crystal & space group & method & result & expt. \\
\hline
γ-indium monoselenide & - & r2SCAN+rVV10 & calculated band gap Eg 0.78 eV & band gap 1.32 eV (rhombohedral, indirect) \\
Mn6Ge & C2/m, monoclinic & r2SCAN & shear modulus G 41 GPa; elastic modulus 107 GPa & - \\